Computed values

compound; space group; functional; remark; energy of mixing from Sn3SiGe4 and Sn3SiC4 in the P3m1 structure [meV/atom]
trigonal Sn3SiGe3C; P3m1; SCAN; doubtful: it includes the strain energy of another functional's geometry; 256.7
trigonal Sn3SiGeC3; P3m1; DFT-LDA; doubtful: it includes the strain energy of another functional's geometry; -166.4